At the r2SCAN+rVV10 level, Ba2SrCa3Te6 [C2/m, No. 12] shows an electron effective mass of 0.37 m0. At the r2SCAN+rVV10 level, GaSb [R-3m, No. 166] shows a number of 4s electrons per gallium atom in filled states of 1.1, a barycentre of the filled part of the Ga 4s band referenced to the valence band edge E_v of -6.90 eV, a number of 4p electrons per gallium atom in filled states of 2.1, a barycentre of the filled part of the Ga 4p band referenced to the valence band edge E_v of -3.59 eV, a number of 5s electrons per antimony atom in filled states of 1.5 and a barycentre of the filled part of the Sb 5s band referenced to the valence band edge E_v of -9.77 eV. According to r2SCAN, Y2NiSn [P21/m, No. 11] has a bare conduction-electron plasma energy E_p of 2.39 eV, a smallest eigenvalue of the unscreened plasma frequency tensor of 1.28 eV, a lowest bulk plasmon energy of 13.63 eV, a plasmonic figure of merit −ε′/ε″ at 633 nm of 0.05, a fraction of incident sunlight absorbed by an opaque specimen of 47 % and a daylight transmission at 10 nm thickness of 30 %. According to r2SCAN, LaY3Ag4 [P4/mmm, No. 123] has a reflectance at a wavelength of 450 nm of 44 %, a reflectance at a wavelength of 550 nm of 39 %, a reflectance at a wavelength of 633 nm of 54 % and a reflectance at a wavelength of 650 nm of 56 %.